Within r²SCAN, the (112) surface of CaPtIn2 in Cmcm is found to have a surface energy of 0.9 J/m².
In<sub>2</sub>ZnCu<sub>2</sub>S<sub>5</sub>(105) in I-42d was studied in r2SCAN+rVV10, where its surface energy equals 0.8 J/m².
Ga<sub>2</sub>Nb<sub>3</sub>(201) in P4/mbm was studied in r²SCAN, where its surface energy equals 2.3 J/m².
MgSi(012) in P2<sub>1</sub>/m was studied in r²SCAN, where its surface energy equals 0.7 J/m².